First-principles data

ZnCd<sub>2</sub>Se<sub>3</sub> [P3m1, #156], (11-20) biaxial strain, ε = -1.5%; GGA-PBEsol; harmonic mean of the directional hole effective masses 0.194 m_0; E(ε) − E(0) 3.137 meV per atom; mean in-plane normal stress in the tension-positive convention -1.163 GPa
ordered Si<sub>0.1</sub>Ge<sub>0.9</sub> [Imm2, #44]; GFN1-xTB (tight binding); lowest zone-centre optic mode frequency (negative when imaginary) 55.67 cm-1
AgCuSnSe3 [Cm], -1.5% uniaxial strain along [100]; PBE+D3 (remark: doubtful); density of states within about 0.2 eV of the Fermi energy 0.108 states/eV per atom
PtSn<sub>2</sub>HfSe<sub>8</sub> [C2/m, #12]; rSCAN; harmonic mean of the directional hole effective masses 0.649 m_0
trimanganese carbide [Cmcm, #63], under an applied pressure of 6 GPa; LDA (remark: doubtful); density of states within about 0.2 eV of the Fermi energy 1.085 states/eV per atom
Fe<sub>2</sub>Li<sub>2</sub>PAs [P4mm, #99], ε = -2.25% along [001], all other strain components zero; GGA-PBEsol; density of states within about 0.2 eV of the Fermi energy 0.564 states/eV per atom
MoTi [R-3m, #166], under an applied pressure of 6 GPa; SevenNet-0 (machine-learned potential) (remark: doubtful: it relaxed to a cell whose proportions differ from the given one's by over 8%); volume 16.0 Å³ per atom
m-zirconia; GGA-PBEsol; shortest Zr nearest-neighbour distance 2.052 angstrom; longest Zr–X distance (X = first-shell neighbor) 2.251 angstrom
rhombohedral barium titanate, uniaxial [0001] strain of +2%; GGA-PBE; E(ε) − E(0) 2.787 meV per atom; uniaxial normal stress (compression negative) 3.482 GPa
RuTiSr<sub>2</sub>O<sub>6</sub> [I4/m, #87]; GGA-PBE; near-E<sub>F</sub> spin polarization -99.62 %; maximum site-projected spin moment 1.063 Bohr magnetons
Al3P2As [Imm2]; GFN1-xTB (tight binding) (remark: without LO-TO splitting); highest phonon wavenumber at q = 0 (without LO–TO splitting) 402 cm-1
ordered In<sub>0.5</sub>Al<sub>0.5</sub>N [P-6m2, #187]; GW (G0W0 from PBE); theoretical smallest valence-to-conduction band gap at the same k-point 2.444 eV; vs measured: In0.5Al0.5N (alloy, wurtzite, P63mc): optical gap 2.56 eV (film, sputtered on sapphire, degenerate n-type 10^20-10^21 cm-3, Burstein-Moss shifted)
PdNaCsI<sub>2</sub>Br<sub>4</sub> [I-4m2, #119], under an applied pressure of 1.5 GPa; r²SCAN; lattice parameter along the a axis 8.174 angstrom; unit-cell parameter c 8.700 angstrom; mass density 4.775 g cm⁻³; average nearest-neighbor distance 2.813 angstrom; shortest Na nearest-neighbour distance 3.643 angstrom; longest Na–X distance (X = first-shell neighbor) 3.643 angstrom
SnSe, sheet, on the lattice of GeSe; rev-vdW-DF2; ionization energy 4.25 eV
AlAuCdSe<sub>4</sub> [R3m, #160]; MACE-MPA-0 (machine-learned potential); C<sub>11</sub> 58.62 GPa; C<sub>12</sub> 30.72 GPa; C<sub>13</sub> 14.91 GPa; C<sub>33</sub> 37.19 GPa; C<sub>44</sub> 1.80 GPa
GaTlSeTe [P4mm, #99], under an applied pressure of 6 GPa; GGA-PBEsol; lattice parameter along the a axis 3.404 angstrom; unit-cell parameter c 7.628 angstrom; mass density 9.031 g cm⁻³; average nearest-neighbor distance 2.943 angstrom; shortest Se nearest-neighbour distance 2.731 angstrom; longest Se–X distance (X = first-shell neighbor) 2.731 angstrom
PbHfNP, sheet, +3% biaxial strain in its plane; r²SCAN (remark: doubtful); ionization energy 4.58 eV
cesium hexachlorotitanate [Fm-3m, #225]; PW91 (remark: doubtful); harmonic mean of the directional hole effective masses 2.558 m_0
Al4P3As [Pm]; WC; volume 21.3 Å³ per atom
WMo<sub>2</sub>S<sub>9</sub> [P-3m1, #164]; PET-MAD-S 1.6 (machine-learned potential); volume 25.4 Å³ per atom
RuVO<sub>4</sub> [Cmmm, #65], (001) biaxial strain, ε = +1%; GGA-PBE; longest V–X distance (X = first-shell neighbor) 1.923 angstrom; ε<sub>⊥</sub> (normal to the (001) plane) -0.938 %
PbBa<sub>4</sub>O<sub>5</sub> [I4/mmm, #139]; WC; harmonic mean of the directional hole effective masses 0.373 m_0
RuCo<sub>3</sub>Si<sub>4</sub> [R3, #146]; LDA; magnetization M 0.06 μ_B/atom
FeRuBi<sub>2</sub>O<sub>6</sub> [R3, #146], +2% biaxial (0001) strain at constant perpendicular cell length; r²SCAN; near-E<sub>F</sub> spin polarization -99.97 %; maximum site-projected spin moment 3.930 Bohr magnetons